Computed values

According to DFT (r2SCAN), Ru3CaO12 (R3c) has a number of 4d electrons per ruthenium atom in filled states of 5.1, a barycentre of the filled part of the Ru 4d band referenced to the Fermi energy of -7.29 eV, a number of 2p electrons per oxygen atom in filled states of 4.6 and a barycentre of the filled part of the O 2p band referenced to the Fermi energy of -4.41 eV.

According to DFT (r2SCAN), Sc2YCa (P4mm) has an ε′(633 nm) of -5.2 and an absorptive part ε2 of the complex permittivity for 633 nm light of 15.

According to r2SCAN+rVV10, BiInY2 (Cmcm) has a reflectance (λ = 450 nm) of 40 %, a reflectance (λ = 550 nm) of 44 %, a reflectance (λ = 633 nm) of 44 % and a reflectance (λ = 650 nm) of 44 %.

According to DFT (r2SCAN), TlRh2Ce2 (P4/mbm) has a magnetization M of 0.00 μB/atom.

According to DFT (r2SCAN), ordered MnGa0.5Al0.5 (P4/mmm) has a number of 3d electrons per manganese atom in filled states of 5.8, a barycentre of the filled part of the Mn 3d band referenced to the Fermi energy of -2.45 eV, a number of 4s electrons per gallium atom in filled states of 1.1, a barycentre of the filled part of the Ga 4s band referenced to the Fermi energy of -7.34 eV, a number of 4p electrons per gallium atom in filled states of 2.6 and a barycentre of the filled part of the Ga 4p band referenced to the Fermi energy of -3.71 eV.

According to r2SCAN shifted to the HSE06 gap+SOC, LaBi3O4I4 (Amm2) has a n∞ of 2.60, a high-frequency relative permittivity of 6.78, an index of refraction n for 589 nm light of 2.96, an optical anisotropy Δn in the long-wavelength limit of 0.233, a birefringence at a wavelength of 589 nm of 0.382 and a direct absorption edge (α = 1 μm⁻¹) of 2.10 eV.

At the r2SCAN+rVV10 level, TiMnS4 (P2/m) shows a number of 3d electrons per manganese atom in filled states of 5.3, an occupied Mn 3d band centre relative to the VBM of -3.82 eV, a number of 3d electrons per titanium atom in filled states of 2.6, a number of 3p electrons per sulfur atom in filled states of 4.5 and an occupied S 3p band centre relative to the VBM of -3.22 eV.

At the r2SCAN+rVV10 level, TcSO6F (P2_1/c) shows an elastic tensor component C46 of 1.3 GPa.

At the DFT (r2SCAN) level, Ba2Mg12Sn7 (P-3) shows a bulk modulus B0 of 43 GPa.

At the DFT (r2SCAN) level, Na2PbRhF8 (P2/m) shows a magnetic moment on the rhodium atom of 0.57 μB.

According to DFT (r2SCAN), Al2Ca5Si2N8 (Pbcn) has a rate of change of the band gap with pressure of 6.6 meV/GPa, a calculated volume deformation potential of the band gap aV of -0.91 eV, a calculated direct-gap volume deformation potential aV of -0.91 eV and a bulk modulus B of 137 GPa.

At the DFT (r2SCAN) level, RuNa3KO5 (C2/m) shows a calculated band gap Eg of 1.30 eV.